Computed values

When the (100) facet of bismuth oxysulfide (Bi2O2S) [#139] (5.7 Å film) is calculated with MACE-MPA-0 (machine-learned potential), the specific surface energy is 0.8 J/m^2.
When the (110) facet of chalcopyrite-type zinc silicon phosphide (7.6 Å film) is calculated with PBEsol, the specific surface energy is 0.9 J/m^2.
We ran MACE-MPA-0 (machine-learned potential) on the (010) facet of NiAgCu2 [#11] (4.0 Å film) and found that its specific surface energy is 1.3 J/m^2.
When the (001) facet of TiAl2 [#63] (3.8 Å film) is calculated with r2SCAN (remark: doubtful: it includes the strain energy of another functional's geometry), the specific surface energy is 1.8 J/m^2.
When the (001) facet of α-cristobalite germanium oxide [#92] (7.2 Å film) is calculated with PET-MAD-S 1.6 (machine-learned potential), the specific surface energy is 1.7 J/m^2.
We ran WC on the (110) facet of PbGe [#216] (6.8 Å film) (remark: doubtful: it includes the strain energy of another functional's geometry) and found that its specific surface energy is 0.6 J/m^2.
We ran LDA on the (11-20) surface of α-LiGaO2 [R-3m] (7.2 Å film) and found that its specific surface energy is 1.9 J/m^2.
When the (010) facet of InAl5 [#12] (18.2 Å film) is calculated with LDA (remark: doubtful: it includes the strain energy of another functional's geometry), the specific surface energy is 1.0 J/m^2.
We ran PBE on the (11-20) surface of Cd2SeTe [R3m] (11.1 Å film) (remark: doubtful: it includes the strain energy of another functional's geometry) and found that its specific surface energy is 0.2 J/m^2.
We ran PBEsol on the (100) facet of LiTiO2 [#141] (10.2 Å film) (remark: doubtful: it includes the strain energy of another functional's geometry) and found that its specific surface energy is 1.1 J/m^2.
When the (11-20) facet of ordered In0.5Ga0.5N [#166] (7.8 Å film) is calculated with PBEsol, the specific surface energy is 1.7 J/m^2.
When the (110) facet of RuGe [#221] (4.2 Å film) is calculated with r2SCAN+rVV10 (remark: doubtful: it includes the strain energy of another functional's geometry), the specific surface energy is 1.8 J/m^2.